Computed values

Q: What does PET-MAD give for LaZn11 in I41/amd, no. 141 (temperature: 1200)?
A: The max(αa, αb, αc) − min(αa, αb, αc) for 300–1200 K (MD, universal ML potential) is 3.8 ppm/°C.

Task: estimate the PET-MAD result for LaRuGe in P4/nmm, no. 129 (temperature: 1200).
Answer: max(αa, αb, αc) − min(αa, αb, αc) for 300–1200 K (MD, universal ML potential) 7.1 ppm/°C

Task: estimate the PET-MAD result for Zr3O in R-3c (temperature: 1200).
Answer: max(αa, αb, αc) − min(αa, αb, αc) for 300–1200 K (MD, universal ML potential) 1.5 ppm/°C

Task: estimate the PET-MAD result for TiPd4In3 in I4/mmm (temperature: 1200).
Answer: max(αa, αb, αc) − min(αa, αb, αc) for 300–1200 K (MD, universal ML potential) 6.5 ppm/°C

Q: What does PET-MAD give for Sc4Ga2O in I4/mmm (temperature: 1200)?
A: The max(αa, αb, αc) − min(αa, αb, αc) for 300–1200 K (MD, universal ML potential) is 4.6 ppm/°C.

Q: What does PET-MAD give for delta-Ni2Si (temperature: 1200)?
A: The max(αa, αb, αc) − min(αa, αb, αc) for 300–1200 K (MD, universal ML potential) is 13.6 ppm/°C.

Q: What does PET-MAD give for La2BiTe in I41/amd (temperature: 1200)?
A: The max(αa, αb, αc) − min(αa, αb, αc) for 300–1200 K (MD, universal ML potential) is 0.4 ppm/°C.

Task: estimate the PET-MAD result for Hf3Ge in P42/n, no. 86 (temperature: 1200).
Answer: max(αa, αb, αc) − min(αa, αb, αc) for 300–1200 K (MD, universal ML potential) 2.6 ppm/°C